Calculated properties

formula  method  result
tetragonal FeSn2 (110) with a cubic YPt2 (111) overlayer  r²SCAN+rVV10  work of separation 2.92 J/m²; shortest distance across 2.64 Å; contact potential -0.68 eV
ZrGe on Si (111)  r2SCAN  interface energy 0.87 J/m²